tetragonal Sc<sub>2</sub>S (space group P4/nmm) | vdW-DF2 (remark: without LO-TO splitting) | maximum zone-center phonon frequency (no LO-TO splitting): 314 cm-1
rhombohedral HgPbF<sub>6</sub> (space group R-3) | hybrid DFT (HSE06) (remark: doubtful: it relaxed to a cell whose proportions differ from the given one's by over 8%; without LO-TO splitting) | maximum zone-center phonon frequency (no LO-TO splitting): 553 cm-1